Calculated properties

Compound; System; Method; Remark; Quadrupole coupling C_Q of ¹⁷O [MHz]
melt-quenched amorphous InGaZnO4 (quench rate 270 K/ps); "O atom (bonded to 1 In, 1 Ga and 2 Zn; 3.13 Å from the defect) at an O vacancy holding one H (charge +1; as H on metal; the missing O was bonded to 1 In and 2 Zn; nearest metals Zn at 1.8 Å, In at 2.2 Å, Zn at 2.3 Å, In at 2.8 Å and Ga at 3.1 Å)"; HSE06 on r²SCAN geometries; "such values missed their lab check; a learned potential made the glass; includes a lasting rearrangement of the glass"; 4.03